DFT results

formula  space group  case  method  result
rhombohedral ordered TiPtGe0.5Si0.5  R3m, no. 160  (0001) plane strained biaxially by +1.6%, remaining dimensions unchanged  MACE-MPA-0 (machine-learned potential)  energy relative to the unstrained structure 10.24 meV/atom; average in-plane stress (σxx + σyy)/2 (tensile > 0) 5.630 GPa
monoclinic ordered W0.25Mo0.75N  C2/m, no. 12  -  r2SCAN  length of lattice vector a 12.41 Å; cell length b 2.853 Å; unit-cell edge length c 4.952 Å; crystal density 10.89 g/cc; avg. NN distance rNN 2.161 Å; β (conventional cell) 113.3 °
triclinic Cu3NiIr2Co2  P1, no. 1  (001) in-plane biaxial strain of -0.8%  PBE  density of states N(E) averaged over approximately EF ± 0.4 eV 1.092 states/eV per atom; spin polarisation near the Fermi level -37.07 %; largest atomic spin magnetic moment 1.823 μ_B; energy relative to the unstrained structure 2.108 meV/atom; average in-plane stress (σxx + σyy)/2 (tensile > 0) -3.464 GPa
cubic Hf2CN  Fd-3m, no. 227  -  PET-OMat-S (machine-learned potential)  ΔE vs. R-3m order 0.103 meV/atom
tetragonal ordered HgSe0.5Te0.5  P-4m2, no. 115  -3% axial strain in the [001] direction  LDA  lowest q = 0 optical phonon frequency ν_opt (minus sign if imaginary) 15.75 cm^-1
rhombohedral MgSrS2  R-3m, no. 166  -  PBE  hole eff. mass (directional harmonic avg.) 0.468 mₑ
hexagonal MoZrN2  P-6m2, no. 187  -1% axial strain in the [1-100] direction  SCAN  calculated band gap 0.0 eV
tetragonal PbFe2Er5  I4/mcm, no. 140  -  PBE  formation energy from the elements -0.2 eV atom⁻¹